Computed values

According to r²SCAN+rVV10, partially I-substituted Ge(111):H (one H per top Ge atom, 7.2 H nm⁻² exchanged for I) (simulation cell with a 1.25 nm² cross-section parallel to the surface) (remark: from a provisional projection) has a mean ICOHP of the intact back bonds to Ge before the modification (surface Ge bonded to 1 I of the added atoms) of -5.29 eV and a mean ICOHP of the intact back bonds to Ge after the modification (surface Ge bonded to 1 I of the added atoms) of -5.23 eV.